First-principles data

VPd3Pt4 (space group #12)
functional: r²SCAN
DOS at the Fermi level: 0.84 per eV per atom

Pr2CBr (space group #194)
functional: r²SCAN
DOS at the Fermi level: 0.40 per eV per atom

TaNbRhCu (space group #47)
functional: r²SCAN
DOS at the Fermi level: 0.72 per eV per atom

Ba3Rh2Au2 (space group #12)
functional: r²SCAN
DOS at the Fermi level: 0.39 per eV per atom

Ca5Pd2Sb (space group #140)
functional: r²SCAN
DOS at the Fermi level: 0.46 per eV per atom

BaAu3Al4 (space group #123)
functional: r²SCAN
DOS at the Fermi level: 0.39 per eV per atom

BaRh6Ge4 (space group #187)
functional: r²SCAN
DOS at the Fermi level: 0.37 per eV per atom

TiNiAl2 (space group P4/mmm)
functional: r²SCAN
DOS at the Fermi level: 0.45 per eV per atom

Cu2Au5Ga (space group I4/mmm)
functional: r²SCAN
DOS at the Fermi level: 0.29 per eV per atom

Y3Pt7Ga4 (space group #12)
functional: r²SCAN
DOS at the Fermi level: 0.39 per eV per atom

HfNbSnB (space group P-3m1)
functional: r²SCAN
DOS at the Fermi level: 0.45 per eV per atom

Rb4KHg3F12 (space group Im-3m)
functional: r²SCAN
DOS at the Fermi level: 0.29 per eV per atom

La2AgZn4Si3 (space group #115)
functional: r²SCAN
DOS at the Fermi level: 0.24 per eV per atom

YMg5Ir2 (space group #71)
functional: r²SCAN
DOS at the Fermi level: 0.37 per eV per atom

K3Tl3RuO8 (space group #12)
functional: r²SCAN
DOS at the Fermi level: 0.11 per eV per atom

TiNbCu (space group #129)
functional: r²SCAN
DOS at the Fermi level: 0.88 per eV per atom